Computed values

InGaZnO4 in the amorphous state, Zn atom (with a share of the trapped electrons; neighbours O at 1.98, 2.01 and 2.08 Å; nearest metal In at 2.71 Å; 1.56 Å from the defect) at an O vacancy (charge 0; the missing O was bonded to 3 In and 1 Zn; nearest metals Zn at 1.6 Å, In at 2.0 Å, In at 2.3 Å, In at 2.5 Å and Zn at 3.0 Å)
functional: LAK on r2SCAN geometries
remark: such values missed their lab check; a learned potential made the glass
QCC C_Q for Zn-67: -14.5 MHz
electric-field-gradient (EFG) asymmetry η: 0.60

a-InZnO (In:Zn = 1:3), Zn atom (bonded to 4 O; to 5 O without the defect; 2.38 Å from the defect) at an O vacancy (charge 0; the missing O was bonded to 1 In and 3 Zn; nearest metals Zn at 1.7 Å, Zn at 1.9 Å, In at 2.2 Å, Zn at 2.4 Å and Zn at 3.1 Å)
functional: r2SCAN meta-GGA
remark: such values missed their lab check; a learned potential made the glass; it may ionize in a larger cell; the sign means little, as η is near 1
QCC C_Q for Zn-67: -23.5 MHz
electric-field-gradient (EFG) asymmetry η: 0.94